DFT results

collision-limit rate theory on r²SCAN-D4//ωB97X-D3(BJ) run on gas-phase reaction CoCp(CO) + SiH(OSiH3)3 → CoH(Si(OSiH3)3)Cp(CO), second reactant: a molecular model of a hydride; surface modeled: silica (remark: not checked against measurements; no saddle was found, and the real rate may be far lower; needs a change of spin, so may be far slower; the bond is only partly broken in the product) finished: common logarithm of an upper bound on the second-order rate constant in cm³/molecule/s (100 °C, singlet reaction path, infinite-pressure limit) = -9.6, common logarithm of an upper bound on the second-order rate constant in cm³/molecule/s (200 °C, singlet reaction path, infinite-pressure limit) = -9.6, common logarithm of an upper bound on the second-order rate constant in cm³/molecule/s (300 °C, singlet reaction path, infinite-pressure limit) = -9.5, common logarithm of an upper bound on the second-order rate constant in cm³/molecule/s (400 °C, singlet reaction path, infinite-pressure limit) = -9.5
collision-limit rate theory on PBE0-D3(BJ)//ωB97X-D3(BJ) run on the gas-phase ligand exchange Ni(tmeda)Cl2 + AlH3 → NiH(tmeda)Cl + AlH2Cl, tmeda: tetramethylethylenediamine (remark: not checked against measurements; no saddle was found, and the real rate may be far lower; a ground state's spin is unsure; the pair may be trapped as a complex) finished: base-10 logarithm of an upper limit to the limiting high-pressure rate constant k_∞ in cm³ molecule⁻¹ s⁻¹ at 100 °C = -9.6, base-10 logarithm of an upper limit to the limiting high-pressure rate constant k_∞ in cm³ molecule⁻¹ s⁻¹ at 200 °C = -9.5, base-10 logarithm of an upper limit to the limiting high-pressure rate constant k_∞ in cm³ molecule⁻¹ s⁻¹ at 300 °C = -9.4, base-10 logarithm of an upper limit to the limiting high-pressure rate constant k_∞ in cm³ molecule⁻¹ s⁻¹ at 400 °C = -9.3
collision theory for hard spheres 5 Å across run on gas-phase formation of MoOCl2I and AlClI2 from MoOCl3 and AlI3 via ligand exchange (remark: not checked against measurements; no saddle was found, and the real rate may be far lower) finished: base-10 logarithm of an upper limit to the limiting high-pressure rate constant k_∞ in cm³ molecule⁻¹ s⁻¹ at 100 °C = -9.7, base-10 logarithm of an upper limit to the limiting high-pressure rate constant k_∞ in cm³ molecule⁻¹ s⁻¹ at 200 °C = -9.7, base-10 logarithm of an upper limit to the limiting high-pressure rate constant k_∞ in cm³ molecule⁻¹ s⁻¹ at 300 °C = -9.6, base-10 logarithm of an upper limit to the limiting high-pressure rate constant k_∞ in cm³ molecule⁻¹ s⁻¹ at 400 °C = -9.6
collision-limit rate theory on PBE0-D3(BJ)//ωB97X-D3(BJ) run on gas-phase formation of ScHCl2 and SiCl(CH3)3 from ScCl3 and SiH(CH3)3 via ligand exchange (remark: not checked against measurements; no saddle was found, and the real rate may be far lower) finished: base-10 logarithm of an upper limit to the limiting high-pressure rate constant k_∞ in cm³ molecule⁻¹ s⁻¹ at 100 °C = -23.9, base-10 logarithm of an upper limit to the limiting high-pressure rate constant k_∞ in cm³ molecule⁻¹ s⁻¹ at 200 °C = -20.6, base-10 logarithm of an upper limit to the limiting high-pressure rate constant k_∞ in cm³ molecule⁻¹ s⁻¹ at 300 °C = -18.5, base-10 logarithm of an upper limit to the limiting high-pressure rate constant k_∞ in cm³ molecule⁻¹ s⁻¹ at 400 °C = -16.9
collision-limit rate theory on r²SCAN-D4//ωB97X-D3(BJ) run on gas-phase reaction Al(CH3CH(CH3)O)(CH3)2 + Si(OH)(OSiH3)3 → Al(CH3)2(OH) + Si(OSiH3)3(OCH(CH3)2), second reactant: a molecular model of a lone silanol; surface modeled: silica (remark: not checked against measurements; no saddle was found, and the real rate may be far lower) finished: base-10 logarithm of an upper limit to the limiting high-pressure rate constant k_∞ in cm³ molecule⁻¹ s⁻¹ at 100 °C = -10.0, base-10 logarithm of an upper limit to the limiting high-pressure rate constant k_∞ in cm³ molecule⁻¹ s⁻¹ at 200 °C = -10.1, base-10 logarithm of an upper limit to the limiting high-pressure rate constant k_∞ in cm³ molecule⁻¹ s⁻¹ at 300 °C = -10.1, base-10 logarithm of an upper limit to the limiting high-pressure rate constant k_∞ in cm³ molecule⁻¹ s⁻¹ at 400 °C = -10.2
collision theory for hard spheres 5 Å across run on the gas-phase oxidative addition Ru(CO)3 + SiH2Cl2 → RuH(SiHCl2)(CO)3 (remark: not checked against measurements; no saddle was found, and the real rate may be far lower; may be far slower at low pressure) finished: base-10 logarithm of an upper limit to the limiting high-pressure rate constant k_∞ in cm³ molecule⁻¹ s⁻¹ at 100 °C = -9.6, base-10 logarithm of an upper limit to the limiting high-pressure rate constant k_∞ in cm³ molecule⁻¹ s⁻¹ at 200 °C = -9.5, base-10 logarithm of an upper limit to the limiting high-pressure rate constant k_∞ in cm³ molecule⁻¹ s⁻¹ at 300 °C = -9.5, base-10 logarithm of an upper limit to the limiting high-pressure rate constant k_∞ in cm³ molecule⁻¹ s⁻¹ at 400 °C = -9.4
collision-limit rate theory on PBE0-D3(BJ)//ωB97X-D3(BJ) run on gas-phase formation of CuCl and AlCl2I from CuI and AlCl3 via ligand exchange (remark: not checked against measurements; no saddle was found, and the real rate may be far lower; the pair may be trapped as a complex) finished: base-10 logarithm of an upper limit to the limiting high-pressure rate constant k_∞ in cm³ molecule⁻¹ s⁻¹ at 100 °C = -16.6, base-10 logarithm of an upper limit to the limiting high-pressure rate constant k_∞ in cm³ molecule⁻¹ s⁻¹ at 200 °C = -15.0, base-10 logarithm of an upper limit to the limiting high-pressure rate constant k_∞ in cm³ molecule⁻¹ s⁻¹ at 300 °C = -13.9, base-10 logarithm of an upper limit to the limiting high-pressure rate constant k_∞ in cm³ molecule⁻¹ s⁻¹ at 400 °C = -13.2
collision-limit rate theory on ωB97M-V//ωB97X-D3(BJ) run on gas-phase reaction CoCl2 + HI → CoClI + HCl (remark: this method missed its lab check on rates; no saddle was found, and the real rate may be far lower) finished: base-10 logarithm of an upper limit to the limiting high-pressure rate constant k_∞ in cm³ molecule⁻¹ s⁻¹ at 100 °C = -9.6, base-10 logarithm of an upper limit to the limiting high-pressure rate constant k_∞ in cm³ molecule⁻¹ s⁻¹ at 200 °C = -9.5, base-10 logarithm of an upper limit to the limiting high-pressure rate constant k_∞ in cm³ molecule⁻¹ s⁻¹ at 300 °C = -9.5, base-10 logarithm of an upper limit to the limiting high-pressure rate constant k_∞ in cm³ molecule⁻¹ s⁻¹ at 400 °C = -9.5
collision-limit rate theory on r²SCAN-D4//ωB97X-D3(BJ) run on gas-phase formation of TiClF3 and AlCl2F from TiF4 and AlCl3 via ligand exchange (remark: not checked against measurements; no saddle was found, and the real rate may be far lower) finished: base-10 logarithm of an upper limit to the limiting high-pressure rate constant k_∞ in cm³ molecule⁻¹ s⁻¹ at 100 °C = -9.6, base-10 logarithm of an upper limit to the limiting high-pressure rate constant k_∞ in cm³ molecule⁻¹ s⁻¹ at 200 °C = -9.6, base-10 logarithm of an upper limit to the limiting high-pressure rate constant k_∞ in cm³ molecule⁻¹ s⁻¹ at 300 °C = -9.5, base-10 logarithm of an upper limit to the limiting high-pressure rate constant k_∞ in cm³ molecule⁻¹ s⁻¹ at 400 °C = -9.5
collision theory for hard spheres 5 Å across run on gas-phase oxidative-addition pathway from W(CO)5 + HI to WHI(CO)5 (remark: not checked against measurements; no saddle was found, and the real rate may be far lower; may be far slower at low pressure) finished: base-10 logarithm of an upper limit to the limiting high-pressure rate constant k_∞ in cm³ molecule⁻¹ s⁻¹ at 100 °C = -9.6, base-10 logarithm of an upper limit to the limiting high-pressure rate constant k_∞ in cm³ molecule⁻¹ s⁻¹ at 200 °C = -9.6, base-10 logarithm of an upper limit to the limiting high-pressure rate constant k_∞ in cm³ molecule⁻¹ s⁻¹ at 300 °C = -9.5, base-10 logarithm of an upper limit to the limiting high-pressure rate constant k_∞ in cm³ molecule⁻¹ s⁻¹ at 400 °C = -9.5
collision-limit rate theory on PBE0-D3(BJ)//ωB97X-D3(BJ) run on gas-phase formation of Hf(C2H5)F3 and Zn(C2H5)F from HfF4 and Zn(C2H5)2 via ligand exchange (remark: not checked against measurements; no saddle was found, and the real rate may be far lower) finished: base-10 logarithm of an upper limit to the limiting high-pressure rate constant k_∞ in cm³ molecule⁻¹ s⁻¹ at 100 °C = -22.1, base-10 logarithm of an upper limit to the limiting high-pressure rate constant k_∞ in cm³ molecule⁻¹ s⁻¹ at 200 °C = -19.2, base-10 logarithm of an upper limit to the limiting high-pressure rate constant k_∞ in cm³ molecule⁻¹ s⁻¹ at 300 °C = -17.3, base-10 logarithm of an upper limit to the limiting high-pressure rate constant k_∞ in cm³ molecule⁻¹ s⁻¹ at 400 °C = -16.0
collision-limit rate theory on r²SCAN-D4//ωB97X-D3(BJ) run on gas-phase ligand exchange Ti(N(CH3)2)4 + AlH(CH3)2 → TiH(N(CH3)2)3 + Al(N(CH3)2)(CH3)2 (remark: not checked against measurements; no saddle was found, and the real rate may be far lower) finished: base-10 logarithm of an upper limit to the limiting high-pressure rate constant k_∞ in cm³ molecule⁻¹ s⁻¹ at 100 °C = -10.4, base-10 logarithm of an upper limit to the limiting high-pressure rate constant k_∞ in cm³ molecule⁻¹ s⁻¹ at 200 °C = -10.2, base-10 logarithm of an upper limit to the limiting high-pressure rate constant k_∞ in cm³ molecule⁻¹ s⁻¹ at 300 °C = -10.1, base-10 logarithm of an upper limit to the limiting high-pressure rate constant k_∞ in cm³ molecule⁻¹ s⁻¹ at 400 °C = -9.9
collision-limit rate theory on r²SCAN-D4//ωB97X-D3(BJ) run on gas-phase formation of In(CH3)2Cl and Al(CH3)3 from In(CH3)3 and Al(CH3)2Cl via ligand exchange (remark: not checked against measurements; no saddle was found, and the real rate may be far lower) finished: base-10 logarithm of an upper limit to the limiting high-pressure rate constant k_∞ in cm³ molecule⁻¹ s⁻¹ at 100 °C = -11.2, base-10 logarithm of an upper limit to the limiting high-pressure rate constant k_∞ in cm³ molecule⁻¹ s⁻¹ at 200 °C = -10.9, base-10 logarithm of an upper limit to the limiting high-pressure rate constant k_∞ in cm³ molecule⁻¹ s⁻¹ at 300 °C = -10.7, base-10 logarithm of an upper limit to the limiting high-pressure rate constant k_∞ in cm³ molecule⁻¹ s⁻¹ at 400 °C = -10.6
collision theory for hard spheres 5 Å across run on the gas-phase oxidative addition Rh(acac) + SiH2Cl2 → RhH(SiHCl2)(acac), acac: acetylacetonate (remark: not checked against measurements; no saddle was found, and the real rate may be far lower; needs a change of spin, so may be far slower; may be far slower at low pressure) finished: upper limit of log10 of the reaction rate constant in cm³ per molecule per second (S = 1 pathway, 100 °C, P → ∞) = -9.6, upper limit of log10 of the reaction rate constant in cm³ per molecule per second (S = 1 pathway, 200 °C, P → ∞) = -9.5, upper limit of log10 of the reaction rate constant in cm³ per molecule per second (S = 1 pathway, 300 °C, P → ∞) = -9.5, upper limit of log10 of the reaction rate constant in cm³ per molecule per second (S = 1 pathway, 400 °C, P → ∞) = -9.4
collision-limit rate theory on CCSD(T)//ωB97X-D3(BJ) run on gas-phase reaction CoCl2 + N2H4 → Co(NH2NH)Cl + HCl (remark: the same calculation in ωB97M-V missed its lab check on rates; no saddle was found, and the real rate may be far lower; the pair may be trapped as a complex) finished: base-10 logarithm of an upper limit to the limiting high-pressure rate constant k_∞ in cm³ molecule⁻¹ s⁻¹ at 100 °C = -17.6, base-10 logarithm of an upper limit to the limiting high-pressure rate constant k_∞ in cm³ molecule⁻¹ s⁻¹ at 200 °C = -15.6, base-10 logarithm of an upper limit to the limiting high-pressure rate constant k_∞ in cm³ molecule⁻¹ s⁻¹ at 300 °C = -14.4, base-10 logarithm of an upper limit to the limiting high-pressure rate constant k_∞ in cm³ molecule⁻¹ s⁻¹ at 400 °C = -13.5
collision-limit rate theory on PBE0-D3(BJ)//ωB97X-D3(BJ) run on gas-phase formation of TaClI4 and Al(CH3)2I from TaI5 and Al(CH3)2Cl via ligand exchange (remark: not checked against measurements; no saddle was found, and the real rate may be far lower) finished: base-10 logarithm of an upper limit to the limiting high-pressure rate constant k_∞ in cm³ molecule⁻¹ s⁻¹ at 100 °C = -9.7, base-10 logarithm of an upper limit to the limiting high-pressure rate constant k_∞ in cm³ molecule⁻¹ s⁻¹ at 200 °C = -9.6, base-10 logarithm of an upper limit to the limiting high-pressure rate constant k_∞ in cm³ molecule⁻¹ s⁻¹ at 300 °C = -9.6, base-10 logarithm of an upper limit to the limiting high-pressure rate constant k_∞ in cm³ molecule⁻¹ s⁻¹ at 400 °C = -9.6
collision-limit rate theory on PW6B95-D3(BJ)//ωB97X-D3(BJ) run on gas-phase ligand exchange Cu(P(CH3)3)Cp + AlH3 → CuH(P(CH3)3) + AlH2Cp (remark: not checked against measurements; no saddle was found, and the real rate may be far lower; one step's saddle wasn't found in DFT) finished: base-10 logarithm of an upper limit to the limiting high-pressure rate constant k_∞ in cm³ molecule⁻¹ s⁻¹ at 100 °C = -12.7, base-10 logarithm of an upper limit to the limiting high-pressure rate constant k_∞ in cm³ molecule⁻¹ s⁻¹ at 200 °C = -11.7, base-10 logarithm of an upper limit to the limiting high-pressure rate constant k_∞ in cm³ molecule⁻¹ s⁻¹ at 300 °C = -11.1, base-10 logarithm of an upper limit to the limiting high-pressure rate constant k_∞ in cm³ molecule⁻¹ s⁻¹ at 400 °C = -10.7
collision-limit rate theory on r²SCAN-D4//ωB97X-D3(BJ) run on the gas-phase ligand exchange Ga(CH3)3 + AlH(CH3)2 → GaH(CH3)2 + Al(CH3)3 (remark: not checked against measurements; no saddle was found, and the real rate may be far lower) finished: base-10 logarithm of an upper limit to the limiting high-pressure rate constant k_∞ in cm³ molecule⁻¹ s⁻¹ at 100 °C = -9.5, base-10 logarithm of an upper limit to the limiting high-pressure rate constant k_∞ in cm³ molecule⁻¹ s⁻¹ at 200 °C = -9.4, base-10 logarithm of an upper limit to the limiting high-pressure rate constant k_∞ in cm³ molecule⁻¹ s⁻¹ at 300 °C = -9.4, base-10 logarithm of an upper limit to the limiting high-pressure rate constant k_∞ in cm³ molecule⁻¹ s⁻¹ at 400 °C = -9.4
collision-limit rate theory on r²SCAN-D4//ωB97X-D3(BJ) run on gas-phase protolysis Co(acac)2 + N2H4 → Co(NH2NH)(acac) + Hacac, Hacac: acetylacetone (enol), acac: acetylacetonate (remark: the same calculation in ωB97M-V missed its lab check on rates; no saddle was found, and the real rate may be far lower; a ground state's spin is unsure) finished: base-10 logarithm of an upper limit to the limiting high-pressure rate constant k_∞ in cm³ molecule⁻¹ s⁻¹ at 100 °C = -25.2, base-10 logarithm of an upper limit to the limiting high-pressure rate constant k_∞ in cm³ molecule⁻¹ s⁻¹ at 200 °C = -21.3, base-10 logarithm of an upper limit to the limiting high-pressure rate constant k_∞ in cm³ molecule⁻¹ s⁻¹ at 300 °C = -18.7, base-10 logarithm of an upper limit to the limiting high-pressure rate constant k_∞ in cm³ molecule⁻¹ s⁻¹ at 400 °C = -17.0
collision-limit rate theory on r²SCAN-D4//ωB97X-D3(BJ) run on the gas-phase ligand exchange CoCp2 + AlH3 → CoHCp + AlH2Cp (remark: not checked against measurements; no saddle was found, and the real rate may be far lower; needs a change of spin, so may be far slower) finished: log10 of an upper bound on the rate constant in cm³ molecule⁻¹ s⁻¹ (100 °C, quartet path, high-pressure limit) = -22.4, log10 of an upper bound on the rate constant in cm³ molecule⁻¹ s⁻¹ (200 °C, quartet path, high-pressure limit) = -18.9, log10 of an upper bound on the rate constant in cm³ molecule⁻¹ s⁻¹ (300 °C, quartet path, high-pressure limit) = -16.6, log10 of an upper bound on the rate constant in cm³ molecule⁻¹ s⁻¹ (400 °C, quartet path, high-pressure limit) = -15.0
collision-limit rate theory on CCSD(T)//ωB97X-D3(BJ) run on gas-phase formation of TiHBr3 and BH2Br from TiBr4 and BH3 via ligand exchange (remark: not checked against measurements; no saddle was found, and the real rate may be far lower) finished: base-10 logarithm of an upper limit to the limiting high-pressure rate constant k_∞ in cm³ molecule⁻¹ s⁻¹ at 100 °C = -20.3, base-10 logarithm of an upper limit to the limiting high-pressure rate constant k_∞ in cm³ molecule⁻¹ s⁻¹ at 200 °C = -17.5, base-10 logarithm of an upper limit to the limiting high-pressure rate constant k_∞ in cm³ molecule⁻¹ s⁻¹ at 300 °C = -15.7, base-10 logarithm of an upper limit to the limiting high-pressure rate constant k_∞ in cm³ molecule⁻¹ s⁻¹ at 400 °C = -14.4
collision-limit rate theory on r²SCAN-D4//ωB97X-D3(BJ) run on the gas-phase ligand exchange ZrCl4 + BH3 → ZrHCl3 + BH2Cl (remark: not checked against measurements; no saddle was found, and the real rate may be far lower) finished: base-10 logarithm of an upper limit to the limiting high-pressure rate constant k_∞ in cm³ molecule⁻¹ s⁻¹ at 100 °C = -22.5, base-10 logarithm of an upper limit to the limiting high-pressure rate constant k_∞ in cm³ molecule⁻¹ s⁻¹ at 200 °C = -19.3, base-10 logarithm of an upper limit to the limiting high-pressure rate constant k_∞ in cm³ molecule⁻¹ s⁻¹ at 300 °C = -17.3, base-10 logarithm of an upper limit to the limiting high-pressure rate constant k_∞ in cm³ molecule⁻¹ s⁻¹ at 400 °C = -15.8
collision theory for hard spheres 5 Å across run on gas-phase oxidative-addition pathway from Ru(CO)4 + HI to RuHI(CO)4 (remark: not checked against measurements; no saddle was found, and the real rate may be far lower; may be far slower at low pressure) finished: base-10 logarithm of an upper limit to the limiting high-pressure rate constant k_∞ in cm³ molecule⁻¹ s⁻¹ at 100 °C = -9.6, base-10 logarithm of an upper limit to the limiting high-pressure rate constant k_∞ in cm³ molecule⁻¹ s⁻¹ at 200 °C = -9.6, base-10 logarithm of an upper limit to the limiting high-pressure rate constant k_∞ in cm³ molecule⁻¹ s⁻¹ at 300 °C = -9.5, base-10 logarithm of an upper limit to the limiting high-pressure rate constant k_∞ in cm³ molecule⁻¹ s⁻¹ at 400 °C = -9.5
collision theory for hard spheres 5 Å across run on the gas-phase abstraction Al(CH3CH(CH3)O)(CH3)2 + OH → Al(CH3C(CH3)O)(CH3)2 + H2O (remark: not checked against measurements; no saddle was found, and the real rate may be far lower) finished: base-10 logarithm of an upper limit to the limiting high-pressure rate constant k_∞ in cm³ molecule⁻¹ s⁻¹ at 100 °C = -9.2, base-10 logarithm of an upper limit to the limiting high-pressure rate constant k_∞ in cm³ molecule⁻¹ s⁻¹ at 200 °C = -9.2, base-10 logarithm of an upper limit to the limiting high-pressure rate constant k_∞ in cm³ molecule⁻¹ s⁻¹ at 300 °C = -9.1, base-10 logarithm of an upper limit to the limiting high-pressure rate constant k_∞ in cm³ molecule⁻¹ s⁻¹ at 400 °C = -9.1